Computed values

## otherwise clean InP(001)-2×4 with mixed dimers, reaction H* + H* → H2(g) (recombinative desorption) at the two atoms of one dimer (In-H and P-H), 2.77 nm² cell
transition-state theory on HSE06-D3(BJ)//r2SCAN+rVV10 results
remark: r2SCAN+rVV10 missed its lab check on barriers
decadic logarithm of the kinetic constant for passing over the barrier, k in s⁻¹, at 400 °C: 3.1
decadic logarithm of the kinetic constant for passing over the barrier, k in s⁻¹, at 550 °C: 4.9
decadic logarithm of the kinetic constant for passing over the barrier, k in s⁻¹, at 700 °C: 6.2

## atomic F adsorbed on amorphous SiO2 with 4.1 F per nm², coverage of 0.69 nm⁻²
r2SCAN+rVV10 results
remark: not checked against measurements; one small patch, and a learned potential made the glass; the surface is metastable, as it has a lower form; a bond of the surface opens
E_slab+ads − E_slab − E_ads,free: -1.71 eV
adsorption energy E_ads, with ½ E(F2) as the adsorbate reference: -0.85 eV

## InGaZnO4 (amorphous, low density, 4.75 g/cm³), O atom (bonded to 1 Ga and 2 Zn; 3.00 Å from the defect) at interstitial H (charge -1; as H on metal; nearest metals Ga at 1.6 Å, In at 2.3 Å, Zn at 2.7 Å, Ga at 3.0 Å and Ga at 3.0 Å)
r²SCAN results
remark: such values missed their lab check; a learned potential made the glass; usually not the lowest form at this charge; includes a lasting rearrangement of the glass
electric quadrupole coupling constant C_Q of the O-17 nucleus: 4.71 MHz
quadrupolar asymmetry: 0.23

## scission of CH4* into CH3* and H* on γ-TiAl(110) terminated by Al
harmonic transition-state theory on rev-vdW-DF2 results
remark: this method missed its lab check on barriers; a lower minimum than the products' lies just after the saddle
lg(k_rev/s⁻¹) at 300 °C, site-normalised, unit coverages: 0.6